First-principles data

Crystal & Symmetry & Case & Theory & Result \\
\hline
orthorhombic LiBaYTe$_{3}$ & Cmcm, No. 63 & - & r2SCAN+rVV10 & modulus of rigidity (G) 20 GPa; Young's modulus (Y) 52 GPa \\
orthorhombic calcium thiogallate (CaGa$_{2}$S$_{4}$) & Imma, No. 74 & - & DFT-r2SCAN & electronic dielectric permittivity ε$_{el}$ (r2SCAN meta-GGA) 7.71 \\
orthorhombic K$_{2}$ZnTe$_{2}$ & Ibam, No. 72 & (010) facet & r2SCAN+rVV10 & surface energy σ 0.2 J/m2 \\
monoclinic Zn$_{3}$In$_{2}$Te$_{6}$ & C2, No. 5 & - & DFT-HSE06 & theoretical band gap 1.8 eV \\
PbNi(BO3)2 & R-3 & - & DFT-HSE06 & E$_{form}$ -1.8 eV per atom \\
orthorhombic ruthenium diselenide (RuSe$_{2}$) & Pnnm, No. 58 & (101) facet & DFT-r2SCAN & ionization potential (IP) 4.9 eV \\
tetragonal Pd$_{6}$PbTe$_{2}$ & I4mm, No. 107 & - & DFT-r2SCAN & bulk elastic modulus 102 GPa \\
monoclinic La$_{4}$Ga$_{2}$Sn$_{5}$ & P2/m, No. 10 & - & DFT-r2SCAN & modulus of rigidity (G) 41 GPa; Young's modulus (Y) 100 GPa \\
triclinic Li$_{7}$W$_{5}$O$_{16}$ & P1, No. 1 & - & r2SCAN+U+rVV10 & bulk elastic modulus 99 GPa \\
K2MgSnS4 & I-4 & - & r2SCAN+rVV10 & net magnetization 0.0 Bohr magnetons per atom \\
Hf2ZrN4 & Fd-3m & - & DFT-r2SCAN & calculated density 8.97 g/cm3; energy above the convex hull of competing phases 18 meV per atom; cohesive energy per atom 7.20 eV per atom \\
orthorhombic Y$_{6}$GaS$_{4}$ & Cmcm, No. 63 & (013) facet & DFT-PBEsol & WF 3.6 eV \\